First-principles data

A Ga atom (bonded to 4 O; 2.99 Å from the defect) at an O vacancy (charge 0; the missing O was bonded to 3 Ga; nearest metals Ga at 1.5 Å, Ga at 1.7 Å, Ga at 2.9 Å, Ga at 3.0 Å and Zn at 3.5 Å) in amorphous gallium zinc oxide with an atomic Ga:Zn ratio of 5:1 was studied in r²SCAN (remark: not checked against measurements; a learned potential made the glass; with the core hole its sign may differ), where its initial-state ΔBE(Ga 1s) vs. the Ga mean in the defect-free film equals 0.13 eV and its Ga 1s binding energy shift in the initial-state approximation, relative to the same atom without the defect equals -0.12 eV.

A Ga atom (bonded to 5 O; to 4 O without the defect; 2.60 Å from the defect) at interstitial H (charge +1; as a hydroxyl; nearest metals Ga at 2.3 Å, Ga at 2.6 Å, Ga at 2.7 Å, Ga at 3.1 Å and Ga at 3.3 Å) in amorphous gallium zinc oxide with an atomic Ga:Zn ratio of 2:1 was studied in r²SCAN (remark: not checked against measurements; a learned potential made the glass; includes a lasting rearrangement of the glass; without the cell's charged background, about 0.2 eV higher per unit of positive charge; with the core hole its sign may differ), where its initial-state ΔBE(Ga 1s) vs. the Ga mean in the defect-free film equals -0.13 eV and its Ga 1s binding energy shift in the initial-state approximation, relative to the same atom without the defect equals 0.17 eV.

A Ga atom (bonded to 4 O; 3.80 Å from the defect) at an O vacancy holding one H (charge +1; as H on metal; the missing O was bonded to 1 In, 1 Ga and 1 Zn; nearest metals Ga at 1.9 Å, In at 2.1 Å, Zn at 2.2 Å, Ga at 3.5 Å and Zn at 3.6 Å) in amorphous In-Ga-Zn-O (In:Ga:Zn = 1:4:1) was studied in r²SCAN (remark: not checked against measurements; a learned potential made the glass; without the cell's charged background, about 0.2 eV higher per unit of positive charge; with the core hole its sign may differ), where its initial-state ΔBE(Ga 1s) vs. the Ga mean in the defect-free film equals 0.20 eV and its Ga 1s binding energy shift in the initial-state approximation, relative to the same atom without the defect equals 0.04 eV.

Within r²SCAN, a Ga atom (bonded to 4 O; 2.54 Å from the defect) at an O vacancy (charge +2; the missing O was bonded to 1 In, 1 Ga and 2 Zn; nearest metals Ga at 2.5 Å, In at 2.6 Å, Zn at 2.6 Å, Zn at 3.4 Å and Ga at 3.5 Å) in amorphous In-Ga-Zn-O (In:Ga:Zn = 1:2:1) (remark: not checked against measurements; a learned potential made the glass; without the cell's charged background, about 0.2 eV higher per unit of positive charge; with the core hole its sign may differ) is found to have an initial-state ΔBE(Ga 1s) vs. the Ga mean in the defect-free film of 0.57 eV and a Ga 1s binding energy shift in the initial-state approximation, relative to the same atom without the defect of 0.66 eV.

A Ga atom (bonded to 5 O; to 4 O without the defect; 3.21 Å from the defect) at an O vacancy (charge +2; the missing O was bonded to 1 In and 2 Ga; nearest metals Ga at 2.0 Å, In at 2.6 Å, Zn at 2.8 Å, Ga at 2.8 Å and Ga at 3.2 Å) in low-density a-InGaZnO4 (ρ = 5.24 g/cm³) was studied in r²SCAN (remark: not checked against measurements; a learned potential made the glass; includes a lasting rearrangement of the glass; without the cell's charged background, about 0.2 eV higher per unit of positive charge; with the core hole its sign may differ), where its initial-state ΔBE(Ga 1s) vs. the Ga mean in the defect-free film equals -0.14 eV and its Ga 1s binding energy shift in the initial-state approximation, relative to the same atom without the defect equals -0.01 eV.